DFT results

Task: estimate the SevenNet-l3i5 (machine-learned potential) result for cubic In3Np (Pm-3m).
Answer: volume 25.0 Å³ per atom

Task: estimate the rVV10 result for triclinic C4H5NO4Se (P-1).
Answer: volume 10.5 Å³ per atom

Task: estimate the MACE-MPA-0+D3(BJ) (machine-learned potential) result for monoclinic PtTiS2Se2 (Pm).
Answer: volume 20.2 Å³ per atom

Q: What does MS1 give for trigonal SnGePb4 (P-3m1)?
A: The volume is 37.0 Å³ per atom.

Task: estimate the SG4 result for tetragonal AgNi5Se (P4/mmm).
Answer: volume 12.5 Å³ per atom

Q: What does r2SCAN meta-GGA give for monoclinic V3CaO8 (C2/m)?
A: The volume is 13.4 Å³ per atom.

Task: estimate the HSE06 hybrid DFT result for Ca8Bi3SbO2 (Amm2).
Answer: volume 26.4 Å³ per atom

Task: estimate the DFT-LDA result for cubic SnAuSb (F-43m).
Answer: volume 24.8 Å³ per atom

Q: What does HSE06 hybrid DFT give for MgCuAgI4 (C2)?
A: The volume is 36.5 Å³ per atom.

Task: estimate the AM05 result for trigonal Ca2CN2H2 (P-3m1).
Answer: volume 13.9 Å³ per atom

Task: estimate the MACE-MPA-0 (machine-learned potential) result for monoclinic Ni4PtRu (C2/m).
Answer: volume 12.4 Å³ per atom

Q: What does HSE06 hybrid DFT give for rhombohedral Al4Ag (R-3m) (-1.2% strain applied along the [1-100] axis)?
A: The volume is 16.4 Å³ per atom.